Compound; Space group; Theory; Remark; Result; experimental value
hexagonal close-packed Al; -; r2SCAN; -; "highest lattice vibrational frequency 343 cm⁻¹; first moment of the normalized phonon density of states 222 cm⁻¹; TD derived from the average phonon frequency 427 K; largest phonon band gap 0 cm⁻¹; vibrational energy at 0 K 41.4 meV atom⁻¹; specific isochoric heat capacity cv at T = 298 K 0.835 J/(g K)"; Al (fcc, Fm-3m): Debye temperature 394 K
BaP4O11; P21/c; r2SCAN; -; "highest lattice vibrational frequency 1381 cm⁻¹; maximum longitudinal phonon frequency at the Gamma point 1380 cm⁻¹; first moment of the normalized phonon density of states 521 cm⁻¹; TD derived from the average phonon frequency 1000 K; largest phonon band gap 133 cm⁻¹; vibrational energy at 0 K 97.0 meV atom⁻¹"; -
CoAuS2; R-3m; r2SCAN; -; "highest lattice vibrational frequency 439 cm⁻¹; first moment of the normalized phonon density of states 255 cm⁻¹; TD derived from the average phonon frequency 489 K; largest phonon band gap 0 cm⁻¹; vibrational energy at 0 K 47.4 meV atom⁻¹; specific isochoric heat capacity cv at T = 298 K 0.268 J/(g K)"; -
monoclinic KCrF3; -; r2SCAN+U; -; "highest lattice vibrational frequency 587 cm⁻¹; maximum longitudinal phonon frequency at the Gamma point 587 cm⁻¹; first moment of the normalized phonon density of states 217 cm⁻¹; TD derived from the average phonon frequency 416 K; largest phonon band gap 0 cm⁻¹; vibrational energy at 0 K 40.3 meV atom⁻¹"; -
MnZrO3; R3c; r2SCAN+U; -; "highest lattice vibrational frequency 735 cm⁻¹; first moment of the normalized phonon density of states 323 cm⁻¹; TD derived from the average phonon frequency 620 K; largest phonon band gap 113 cm⁻¹; vibrational energy at 0 K 60.1 meV atom⁻¹; specific isochoric heat capacity cv at T = 298 K 0.515 J/(g K)"; -
LiCrSnS4; Imma; r2SCAN; -; "highest lattice vibrational frequency 421 cm⁻¹; maximum longitudinal phonon frequency at the Gamma point 413 cm⁻¹; first moment of the normalized phonon density of states 247 cm⁻¹; TD derived from the average phonon frequency 474 K; largest phonon band gap 0 cm⁻¹; vibrational energy at 0 K 46.0 meV atom⁻¹"; -
DyFeO3 orthoferrite; -; r2SCAN+U; -; "highest lattice vibrational frequency 655 cm⁻¹; first moment of the normalized phonon density of states 330 cm⁻¹; TD derived from the average phonon frequency 633 K; largest phonon band gap 34 cm⁻¹; vibrational energy at 0 K 61.4 meV atom⁻¹; specific isochoric heat capacity cv at T = 298 K 0.371 J/(g K)"; -
InGaO3; R-3; r2SCAN; -; "highest lattice vibrational frequency 666 cm⁻¹; first moment of the normalized phonon density of states 353 cm⁻¹; TD derived from the average phonon frequency 677 K; largest phonon band gap 0 cm⁻¹; vibrational energy at 0 K 65.6 meV atom⁻¹; specific isochoric heat capacity cv at T = 298 K 0.414 J/(g K)"; -
LiSr2Fe2N3; C2/c; r2SCAN; -; "highest lattice vibrational frequency 676 cm⁻¹; maximum longitudinal phonon frequency at the Gamma point 676 cm⁻¹; first moment of the normalized phonon density of states 309 cm⁻¹; TD derived from the average phonon frequency 593 K; largest phonon band gap 82 cm⁻¹; vibrational energy at 0 K 57.5 meV atom⁻¹"; -
KCuTe; P63/mmc; r2SCAN+rVV10; -; "highest lattice vibrational frequency 194 cm⁻¹; maximum longitudinal phonon frequency at the Gamma point 194 cm⁻¹; first moment of the normalized phonon density of states 115 cm⁻¹; TD derived from the average phonon frequency 221 K; largest phonon band gap 0 cm⁻¹; vibrational energy at 0 K 21.4 meV atom⁻¹"; -
ordered Mg0.75Cd0.25Se; P-43m; r2SCAN+rVV10; -; "highest lattice vibrational frequency 333 cm⁻¹; maximum longitudinal phonon frequency at the Gamma point 333 cm⁻¹; first moment of the normalized phonon density of states 176 cm⁻¹; TD derived from the average phonon frequency 337 K; largest phonon band gap 70 cm⁻¹; vibrational energy at 0 K 32.7 meV atom⁻¹"; -
CdI2-type ZrSe2; -; r2SCAN+rVV10; -; "highest lattice vibrational frequency 265 cm⁻¹; maximum longitudinal phonon frequency at the Gamma point 264 cm⁻¹; first moment of the normalized phonon density of states 149 cm⁻¹; TD derived from the average phonon frequency 285 K; largest phonon band gap 0 cm⁻¹; vibrational energy at 0 K 27.7 meV atom⁻¹"; -
Ba2YFeO5; P21/c; r2SCAN+U; -; "highest lattice vibrational frequency 710 cm⁻¹; first moment of the normalized phonon density of states 269 cm⁻¹; TD derived from the average phonon frequency 516 K; largest phonon band gap 75 cm⁻¹; vibrational energy at 0 K 50.0 meV atom⁻¹; specific isochoric heat capacity cv at T = 298 K 0.379 J/(g K)"; -
Ca3Al3TaSi2O14; P321; r2SCAN; -; "highest lattice vibrational frequency 1055 cm⁻¹; maximum longitudinal phonon frequency at the Gamma point 1054 cm⁻¹; first moment of the normalized phonon density of states 443 cm⁻¹; TD derived from the average phonon frequency 850 K; largest phonon band gap 26 cm⁻¹; vibrational energy at 0 K 82.4 meV atom⁻¹"; -
LiInF4; Pbcn; r2SCAN; -; "highest lattice vibrational frequency 593 cm⁻¹; maximum longitudinal phonon frequency at the Gamma point 593 cm⁻¹; first moment of the normalized phonon density of states 288 cm⁻¹; TD derived from the average phonon frequency 553 K; largest phonon band gap 0 cm⁻¹; vibrational energy at 0 K 53.6 meV atom⁻¹"; -
BiPtTeO6; P-31c; r2SCAN; "has imaginary modes; may be too low, without LO-TO splitting"; highest lattice vibrational frequency 608 cm⁻¹; -
CaAsP; Pm; r2SCAN; may be too low, without LO-TO splitting; highest lattice vibrational frequency 366 cm⁻¹; -
beta-SrNH; -; r2SCAN; -; "highest lattice vibrational frequency 3324 cm⁻¹; first moment of the normalized phonon density of states 638 cm⁻¹; TD derived from the average phonon frequency 1223 K; largest phonon band gap 2509 cm⁻¹; vibrational energy at 0 K 118.6 meV atom⁻¹; specific isochoric heat capacity cv at T = 298 K 0.525 J/(g K)"; -
GeO2; I-42d; r2SCAN; -; "highest lattice vibrational frequency 956 cm⁻¹; maximum longitudinal phonon frequency at the Gamma point 956 cm⁻¹; first moment of the normalized phonon density of states 429 cm⁻¹; TD derived from the average phonon frequency 823 K; largest phonon band gap 235 cm⁻¹; vibrational energy at 0 K 79.8 meV atom⁻¹"; GeO2 (amorphous): Debye temperature 307 K (from elastic constants, sound velocities)
LaY3S6; P21/m; r2SCAN; -; "highest lattice vibrational frequency 359 cm⁻¹; maximum longitudinal phonon frequency at the Gamma point 359 cm⁻¹; first moment of the normalized phonon density of states 191 cm⁻¹; TD derived from the average phonon frequency 366 K; largest phonon band gap 0 cm⁻¹; vibrational energy at 0 K 35.5 meV atom⁻¹"; -
Ruddlesden-Popper Ba2SnO4; I4/mmm; r2SCAN; -; "highest lattice vibrational frequency 710 cm⁻¹; maximum longitudinal phonon frequency at the Gamma point 664 cm⁻¹; first moment of the normalized phonon density of states 264 cm⁻¹; TD derived from the average phonon frequency 507 K; largest phonon band gap 23 cm⁻¹; vibrational energy at 0 K 49.1 meV atom⁻¹"; -
Mg7Si2O8(OH)6 phase A; -; r2SCAN; -; "highest lattice vibrational frequency 3660 cm⁻¹; maximum longitudinal phonon frequency at the Gamma point 3660 cm⁻¹; first moment of the normalized phonon density of states 702 cm⁻¹; TD derived from the average phonon frequency 1347 K; largest phonon band gap 2467 cm⁻¹; vibrational energy at 0 K 130.6 meV atom⁻¹"; -
Mg2InTaO6; R3; r2SCAN; -; "highest lattice vibrational frequency 783 cm⁻¹; maximum longitudinal phonon frequency at the Gamma point 781 cm⁻¹; first moment of the normalized phonon density of states 372 cm⁻¹; TD derived from the average phonon frequency 713 K; largest phonon band gap 79 cm⁻¹; vibrational energy at 0 K 69.1 meV atom⁻¹"; -
Cs2YbCl4; I4/mmm; r2SCAN+rVV10; -; "highest lattice vibrational frequency 288 cm⁻¹; maximum longitudinal phonon frequency at the Gamma point 278 cm⁻¹; first moment of the normalized phonon density of states 103 cm⁻¹; TD derived from the average phonon frequency 197 K; largest phonon band gap 56 cm⁻¹; vibrational energy at 0 K 19.1 meV atom⁻¹"; -
C16H12MnN8; C2/c; r2SCAN+rVV10; -; "highest lattice vibrational frequency 3194 cm⁻¹; maximum longitudinal phonon frequency at the Gamma point 3194 cm⁻¹; first moment of the normalized phonon density of states 1044 cm⁻¹; TD derived from the average phonon frequency 2003 K; largest phonon band gap 709 cm⁻¹; vibrational energy at 0 K 194.2 meV atom⁻¹"; -
EuTl2; P63/mmc; r2SCAN; may be too low, without LO-TO splitting; highest lattice vibrational frequency 115 cm⁻¹; -
BaC4O4; I4/mcm; r2SCAN; -; "highest lattice vibrational frequency 1821 cm⁻¹; first moment of the normalized phonon density of states 622 cm⁻¹; TD derived from the average phonon frequency 1193 K; largest phonon band gap 370 cm⁻¹; vibrational energy at 0 K 115.6 meV atom⁻¹; specific isochoric heat capacity cv at T = 298 K 0.527 J/(g K)"; -
NiAs-type CuSn; P63/mmc; r2SCAN; -; "highest lattice vibrational frequency 238 cm⁻¹; first moment of the normalized phonon density of states 129 cm⁻¹; TD derived from the average phonon frequency 247 K; largest phonon band gap 0 cm⁻¹; vibrational energy at 0 K 23.9 meV atom⁻¹; specific isochoric heat capacity cv at T = 298 K 0.264 J/(g K)"; -
Sr3AsN; Pnma; r2SCAN+rVV10; -; "highest lattice vibrational frequency 432 cm⁻¹; maximum longitudinal phonon frequency at the Gamma point 432 cm⁻¹; first moment of the normalized phonon density of states 159 cm⁻¹; TD derived from the average phonon frequency 305 K; largest phonon band gap 43 cm⁻¹; vibrational energy at 0 K 29.6 meV atom⁻¹"; -
orthorhombic perovskite LaTmO3; -; r2SCAN; -; "highest lattice vibrational frequency 636 cm⁻¹; first moment of the normalized phonon density of states 275 cm⁻¹; TD derived from the average phonon frequency 528 K; largest phonon band gap 54 cm⁻¹; vibrational energy at 0 K 51.2 meV atom⁻¹; specific isochoric heat capacity cv at T = 298 K 0.294 J/(g K)"; -
ordered BeGe0.5Si0.5N2; I-4; r2SCAN; -; "highest lattice vibrational frequency 1022 cm⁻¹; maximum longitudinal phonon frequency at the Gamma point 1022 cm⁻¹; first moment of the normalized phonon density of states 589 cm⁻¹; TD derived from the average phonon frequency 1131 K; largest phonon band gap 36 cm⁻¹; vibrational energy at 0 K 109.6 meV atom⁻¹"; -
Sc2WO6; P321; r2SCAN; -; "highest lattice vibrational frequency 850 cm⁻¹; first moment of the normalized phonon density of states 381 cm⁻¹; TD derived from the average phonon frequency 730 K; largest phonon band gap 41 cm⁻¹; vibrational energy at 0 K 70.8 meV atom⁻¹; specific isochoric heat capacity cv at T = 298 K 0.452 J/(g K)"; -